{"formula": "HfZrTiN2", "sg": "R3m", "xc": "DFT-PBEsol", "remark": "without LO-TO splitting", "highest zone-center phonon frequency [cm⁻¹]": 520}
{"formula": "BaMg2H6", "sg": "P4/mmm", "xc": "DFT-r2SCAN", "remark": "without LO-TO splitting", "highest zone-center phonon frequency [cm⁻¹]": 1794}
{"formula": "pyrochlore Lu2V2O7", "sg": "Fd-3m", "case": "-1.2% uniaxial strain along [110]", "xc": "MACE-MPA-0 (machine-learned potential)", "remark": "without LO-TO splitting", "highest zone-center phonon frequency [cm⁻¹]": 663}
{"formula": "W (tungsten)", "sg": "P6/mmm", "xc": "DFT-r2SCAN", "remark": "without LO-TO splitting", "highest zone-center phonon frequency [cm⁻¹]": 173}
{"formula": "LaPt2In2B", "sg": "P4/mmm", "xc": "DFT-HSE06", "remark": "without LO-TO splitting", "highest zone-center phonon frequency [cm⁻¹]": 386}
{"formula": "Sr2Lu2Cu2Se3S3", "sg": "Cm", "case": "[010] axis strained uniaxially by -1.5%", "xc": "DFT-r2SCAN", "remark": "without LO-TO splitting", "highest zone-center phonon frequency [cm⁻¹]": 288}
{"formula": "Ge3C", "sg": "P3m1", "xc": "GFN1-xTB (tight binding)", "remark": "without LO-TO splitting", "highest zone-center phonon frequency [cm⁻¹]": 499}
{"formula": "TlHSe", "sg": "P-1", "xc": "DFT (LDA)", "remark": "doubtful: it relaxed to a cell whose proportions differ from the given one's by over 8%; without LO-TO splitting", "highest zone-center phonon frequency [cm⁻¹]": 4218}
{"formula": "PrOF", "sg": "P4/nmm", "xc": "DFT-PBEsol", "remark": "without LO-TO splitting", "highest zone-center phonon frequency [cm⁻¹]": 444}
{"formula": "In2Al3N5", "sg": "R-3m", "case": "+1% uniaxial strain along [11-20]", "xc": "DFT-r2SCAN", "remark": "without LO-TO splitting", "highest zone-center phonon frequency [cm⁻¹]": 743}
{"formula": "SrGe2 (strontium digermanide)", "sg": "I4_1/amd", "xc": "vdW-DF2", "remark": "without LO-TO splitting", "highest zone-center phonon frequency [cm⁻¹]": 185}
{"formula": "InAlTe3", "sg": "P2_1/m", "xc": "DFT-r2SCAN", "remark": "without LO-TO splitting", "highest zone-center phonon frequency [cm⁻¹]": 393}
{"formula": "PtAgZn2", "sg": "Fm-3m", "xc": "PET-OMAD-S (machine-learned potential)", "remark": "without LO-TO splitting", "highest zone-center phonon frequency [cm⁻¹]": 177}
{"formula": "ZnScSe2", "sg": "R-3m", "xc": "DFT-HSE06", "remark": "without LO-TO splitting", "highest zone-center phonon frequency [cm⁻¹]": 285}
{"formula": "PbFeO3", "sg": "Pm-3m", "xc": "DFT-HSE06", "remark": "without LO-TO splitting", "highest zone-center phonon frequency [cm⁻¹]": 469}
{"formula": "TlInSeCl6", "sg": "I-4", "case": "[001] axis strained uniaxially by -2.4%", "xc": "DFT-r2SCAN", "remark": "without LO-TO splitting", "highest zone-center phonon frequency [cm⁻¹]": 291}